Simulation summary

Within DFT-LDA, an YNiZnSi₂(100) slab (space group I-4m2, No. 119) (film thickness 3.9 Å) is found to have a density of states within about 0.2 eV of the Fermi level of 0.429 states/eV per atom.
Within DFT (PBEsol), a SrPdGa₂(11-20) slab (space group R-3m, No. 166) (film thickness 10.8 Å) is found to have a density of states within about 0.2 eV of the Fermi level of 0.741 states/eV per atom.
Within hybrid DFT (HSE06), an YRh₂Bi₂(010) slab (space group Pmmn, No. 59) (film thickness 4.7 Å) (remark: doubtful) is found to have a density of states within about 0.2 eV of the Fermi level of 0.471 states/eV per atom.
a TaPt₂Se₃Te₃(010) slab (space group Cm, No. 8) (film thickness 3.8 Å) was studied in DFT (r2SCAN), where its density of states within about 0.2 eV of the Fermi level equals 0.657 states/eV per atom.
Within DFT (r2SCAN), a thin (111)-oriented layer of YbSn₃ (thickness ≈ 11 Å, In substituted for the outermost Sn) is found to have a density of states within about 0.2 eV of the Fermi level of 0.549 states/eV per atom.
Within DFT (PBEsol), the (10-10) surface of IrGa2 (space group P-62m) (12.3 Å film) is found to have a density of states within about 0.2 eV of the Fermi level of 0.431 states/eV per atom.
Within DFT (PBEsol), a MgLaNi₂As₂(10-10) slab (space group P-3m1, No. 164) (film thickness 10.7 Å) is found to have a density of states within about 0.2 eV of the Fermi level of 0.565 states/eV per atom.
The (10-10) surface of Ti3Pd3Ge2Si (space group P-62m) (5.7 Å film) was studied in DFT (PBEsol), where its density of states within about 0.2 eV of the Fermi level equals 1.184 states/eV per atom.